{"compound": "clean ruthenium (0001) surface", "system": "reaction CCTBA → Co2(CO)6* + C6H10* (CCTBA = dicobalt hexacarbonyl tert-butylacetylene), 1.01 nm² periodic slab model", "method": "r²SCAN+rVV10", "remark": "crowded by its periodic images; the saddle covers only part of the step; the saddle may be that of another motion", "Bader charge of the reacting Ru atom at the transition state [e]": 0.17}